First-principles data

According to r2SCAN meta-GGA, Zn<sub>2</sub>Si<sub>2</sub>As<sub>3</sub>P [C2] has a volumetric mass density of 4.42 g cm⁻³, an energy above the convex hull of competing phases of 4 meV/atom and an atomization energy per atom of 3.34 eV atom⁻¹.